Computed values

With RPBE ΔSCF on r2SCAN+rVV10 geometries, we obtain for a surface Mo atom (bonded to O and 10 Mo, and to N of the adsorbate; 1.1 Å below the adsorbate-free surface's top heavy atom; one of 2 alike) beside intact adsorbed Zr(NMe2)4 on p(2×1)-O/Mo(110) (0.5 ML, threefold hollow) (adsorbed at an areal density of 0.89/nm²) (remark: its lab check passed, but had no case like this; partly dissociated, with a bond stretched by over 18%) a binding energy of the Mo 3d5/2 photoemission line (zero at the Fermi level, calibrated using one measured line) of 228.13 eV and a XPS chemical shift of Mo 3d5/2 from the substrate component of 0.24 eV.